formula  symmetry  method  result
NaAuF5  P-1  r²SCAN  average volume per atom 14.3 Å³ per atom
GaCu2Ni9  #123  r²SCAN + SOC  orbital magnetic moment of copper with spins along c 0.003 Bohr magnetons; μ_orb of Cu (spins ∥ a) 0.003 Bohr magnetons
Y4Ge3  #220  r²SCAN  free-carrier plasma frequency 0.62 eV; rms Fermi velocity ⟨v_F²⟩^(1/2) 2.98 ×10⁵ m/s; electrical resistivity times electron MFP 527 ×10⁻¹⁶ Ω m²
MnMoTaTi  #216  r²SCAN  calculated bandgap energy 0.00 eV